DFT results

formula  space group  system  theory  remark  result
zircon (ZrSiO4)  -  point defect Al_Si  HSE06  the carriers may be the host's own; a charge may not be stable; a further charge may be stable; not checked against measurements  q_max (stable charge states) 1 e
arsenic selenide  C2/m  point defect Mn_i  HSE06  a lower state may be missing; a further charge may be stable; this method missed its lab check  q_max (stable charge states) 2 e; minimum stable charge state -1 e
ordered ZnSe0.25S0.75  P-43m  point defect As_Zn, ordered alloy  HSE06  a charge may not be stable  q_max (stable charge states) 3 e
ordered Mg0.5Zn0.5O  Pmc21  point defect Rh_Mg, ordered alloy  DD-RSH-CAM  a further charge may be stable  q_max (stable charge states) 3 e; minimum stable charge state -1 e
orthorhombic yttrium fluoride  -  point defect Ar_i  r2SCAN with HSE06 band edges  the carriers may be the host's own; a lower state may be missing; a further charge may be stable  q_max (stable charge states) 0.00 e
rutile magnesium fluoride  -  point defect Au_i  r2SCAN with HSE06 band edges  a further charge may be stable; a lower state may be missing; the carriers may be the host's own; a charge may not be stable; the guest may have taken a host atom's site  q_max (stable charge states) 3 e
ferroelectric lithium tantalate  -  point defect Cu_i  r2SCAN with HSE06 band edges  a lower state may be missing; a further charge may be stable; the guest may have taken a host atom's site  q_max (stable charge states) 3 e
cristobalite-like germanium diselenide  I-42d  point defect W_i  DD-RSH-CAM  a lower state may be missing; a further charge may be stable; this method missed its lab check  q_max (stable charge states) 3 e; minimum stable charge state -4 e
rock-salt lead selenide  Fm-3m  point defect B_i  r2SCAN+rVV10 with HSE06 band edges  a lower state may be missing; a further charge may be stable; this method missed its lab check  q_max (stable charge states) 3 e; minimum stable charge state 0.00 e
GaAlSb2  P-4m2  C on Al's site, an ordered alloy  DD-RSH-CAM  this method missed its lab check  q_max (stable charge states) 1 e; minimum stable charge state -1 e
ordered Ga0.75Al0.25P  P-43m  point defect W_i, ordered alloy  DD-RSH-CAM  a lower state may be missing; a charge may not be stable; this method missed its lab check  q_max (stable charge states) 3 e
rhombohedral Bi2Te3  R-3m  Re on Bi's site  DD-RSH-CAM  this method missed its lab check  q_max (stable charge states) 1 e; minimum stable charge state 0.00 e